Calculated properties

At the SevenNet-0 (machine-learned potential) level, LiCu3AgZn4 in Imm2 shows a shear modulus (VRH average) of 12.98 GPa, a VRH Young's modulus of 36.87 GPa, a maximum zone-centre vibrational frequency of the computational cell of 314.3 cm⁻¹, an energy of mixing ΔE_mix (reference states: LiAg4Zn4 and LiCu4Zn4, both in space group I4/mmm) of 15.48 meV per atom, a Poisson's ratio from the Hill-averaged bulk and shear moduli of 0.420 and a longitudinal sound velocity vl (polycrystalline) of 3.529 km/s.

At the DFT-r2SCAN level, Pt substituting for Mg in MgGeAs2 in I-42d (1 in 8) shows a unit-cell edge length a of 6.004 Å, a lattice parameter c of 10.79 Å, a mean distance between the dopant and its 4 nearest neighbours of 2.447 Å and a change in average atomic volume of -1.404 %.

At the DFT-PBEsol level, Sb substituting for Nb (next to 3 C) in Nb4Al2CN in P-3m1 (6.25% Sb) shows an electronic DOS in a window of about ±0.4 eV centered on the Fermi energy of 0.458 states/eV per atom.

According to DFT-PBEsol, WFePt2 in I4/mmm has a longitudinal sound velocity vl (polycrystalline) of 5.069 km/s, an aggregate shear-wave velocity VS of 2.762 km/s and a ΘD (elastic) of 380.2 K.

At the HISS level, a (110) film of WRu2Si (about 8 Å thick (on the ordered crystal's own axes)) shows a calculated band gap of 0.0 eV.

According to DFT-r2SCAN, the neutral Au self-interstitial in Ba6Au2Al in Fmmm (27-atom cell) has a largest host-atom relaxation distance of 0.151 Å.

According to DFT-PBEsol, the (11-20) surface of HfSi2 in P6222 (10.6 Å film) has a surface energy γ of 2.0 J m⁻².

According to DFT-PBEsol, Al6AsN5 in P31m has a shear modulus (VRH average) of 93.42 GPa, a VRH Young's modulus of 236.2 GPa, a maximum zone-centre vibrational frequency of the computational cell of 715.4 cm⁻¹, a median photon energy of the optical transitions of 6.681 eV, an energy of mixing ΔE_mix (reference states: AlN and AlAs, both in space group P63mc) of 155.1 meV per atom and a Poisson's ratio from the Hill-averaged bulk and shear moduli of 0.264.